First-principles data

r2SCAN meta-GGA predicts that a neutral C vacancy defect in Zr2AuC (space group P63/mmc) (32-atom cell, μi = μi(pure element)) has a formation energy of 2.54 eV.
r2SCAN meta-GGA predicts that a Ge atom occupying a Si lattice site (next to 3 Ni and 6 Ti) in TiNiSi (space group P-62m) (1 in every 9 substituted) has a density of states within about 0.4 eV of the Fermi level of 0.601 states/eV per atom.
PET-OMat-S (machine-learned potential) predicts that La2Ni2Sn (space group P4/mbm) has a formation energy of -0.54 eV/atom.
optB88-vdW predicts that neutral interstitial Sr in Sr2AuGa4Ge3 (space group P-4m2) (supercell size: 40 atoms) has a density of states within about 0.4 eV of the Fermi level of 0.324 states/eV per atom.
MACE-MPA-0 (machine-learned potential) gives an Y2SiSe(101) slab (space group I41/amd) (film 10.3 angstroms in thickness) a surface energy of 0.96 J/m2.
HSE06 hybrid DFT predicts that Ca7CuPt2O12 (space group C2) (remark: doubtful) has a calculated widest gap near the Fermi level of 3.167 eV.
r2SCAN meta-GGA gives a CaPd2GaGe(100) slab (space group P4/nmm) (film 6.2 angstroms in thickness) a work function of 3.88 eV.
SevenNet-l3i5 (machine-learned potential) predicts that a neutral C vacancy defect in Zr4InC2S (space group P-6m2) (32-atom cell, μi = μi(pure element)) has a formation energy of 2.22 eV.
r2SCAN meta-GGA gives a film with its surfaces parallel to the (110) planes of BaSrIn (approximately 14 Å thick, with Na on the outermost Ba sites) a work function of 2.78 eV.
PBEsol+DMFT predicts that a Zn atom occupying a Cu lattice site in cuprous hexafluoroantimonate (space group P-31c) (1 in every 6 substituted) has a largest lasting moment of a d shell in the paramagnet of 0.002 μB and a largest instantaneous moment of a d shell of 0.163 μB.
r2SCAN+SOC predicts that a MgPd2(001) slab (space group Pnma) (film 8.1 angstroms in thickness) has a surface energy of 1.50 J/m2.
GGA-PBEsol predicts that Ti2SiO6 (space group Cc) (remark: doubtful) has a hole mass (harmonic mean over directions) of 2.538 m_e.
GGA-PBEsol predicts that a LiFeCl4(100) slab (space group I-4) (film 5.6 angstroms in thickness) has an electron affinity of 6.02 eV.
r2SCAN meta-GGA predicts that a Ti atom occupying a Cr lattice site in WMoCrC3 (space group P-6) (1 in every 6 substituted) has a substitution energy of -0.66 eV.
HSE06 hybrid DFT predicts that an AgMnBr3(110) slab (space group C2/m) (film 11.5 angstroms in thickness) has an electron affinity of 3.69 eV.
r2SCAN meta-GGA predicts that a neutral Tl vacancy defect in CsLiTlBi (space group R3m) (supercell size: 32 atoms) has a mean outward shift of the defect site's first shell of neighbours of -0.077 Å and a largest shift of a host atom of 0.189 Å.
r2SCAN+D3(BJ)-ATM predicts that an Ag2AuGaF6(010) slab (space group C2/m) (film 17.1 angstroms in thickness) (remark: doubtful: it includes the strain energy of another functional's geometry) has a surface energy of 0.39 J/m2.
GGA-PBEsol gives a Cd atom occupying a Zn lattice site in BaLaZn2Si2 (space group P-3m1) (1 in every 8 substituted) a density of states within about 0.4 eV of the Fermi level of 0.532 states/eV per atom.
r2SCAN+D3(BJ)-ATM predicts that an YbPtGe(010) slab (space group Pnma) (film 4.4 angstroms in thickness) has a density of states within about 0.2 eV of the Fermi level of 2.888 states/eV per atom.
HSE06 hybrid DFT predicts that an UPt(001) slab (space group Cmcm) (film 6.0 angstroms in thickness) (remark: doubtful: it includes the strain energy of another functional's geometry) has a surface energy of 0.91 J/m2.
OFR2 gives Cr substituting for Li (site 1 of 2) in hexagonal LiO (space group P63/mmc) (1 in 36) a net spin moment of the cell of 2.999 μB and a largest spin moment on one atom of 1.641 μB.
r2SCAN meta-GGA predicts that YTiSi2O7 (space group C2) has a largest spin moment on one atom of 0.773 μB.
HSE06 hybrid DFT predicts that Mo6BiSe8 (space group R-3) has a density of states within about 0.4 eV of the Fermi level of 0.289 states/eV per atom.
SevenNet-0 (machine-learned potential) predicts that a MoIr2Co(100) slab (space group I4/mmm) (film 7.6 angstroms in thickness) has a surface energy of 2.61 J/m2.
HSE06 hybrid DFT gives a neutral Zn-on-Mg antisite (site 1 of 2) in Mg2Zn4SSe5 (space group P3m1) (supercell size: 48 atoms) a calculated widest gap near the Fermi level of 2.645 eV and a calculated gap between filled and empty levels of 2.645 eV.
r2SCAN+SOC gives neutral interstitial Ge in SrMgIrGe2 (space group I-4m2) (25-atom cell, μi = μi(pure element)) (remark: doubtful: it includes the strain energy of another functional's geometry) a formation energy of 1.64 eV.
PBEsol+D3(BJ) predicts that a neutral Mg vacancy defect (site 4 of 4) in ordered Mg0.875Zn0.125O (space group P4/mmm) (supercell size: 32 atoms) (remark: doubtful: the moment doesn't fit the electron count, so bands are partly filled on this k-mesh) has a net spin moment of the cell of 1.725 μB and a largest spin moment on one atom of 0.152 μB.
EAM (force field) predicts that FePd3Au (space group C2/c) has a volume of 14.5 Å³/atom.
GGA-PBEsol gives a Zr2MoGe2(101) slab (space group P4/mbm) (film 9.9 angstroms in thickness) a surface energy of 2.33 J/m2.
vdW-DF3-opt2 predicts that Ta2CN (space group Cmc21) has a calculated band gap of 0.00 eV.
PET-OMAD-S (machine-learned potential) gives the (110) surface of AgCu5Zn4 (space group P4/mmm) (4.2 Å film) (remark: doubtful: the cells may differ in a second way, such as a distortion that only some of them made, so their differences needn't come from the stated change) a surface energy of 1.26 J/m2.
HSE06 hybrid DFT predicts that a B4P2AsSb(010) slab (space group Cm) (film 5.0 angstroms in thickness) has a calculated smallest direct gap of 0.618 eV.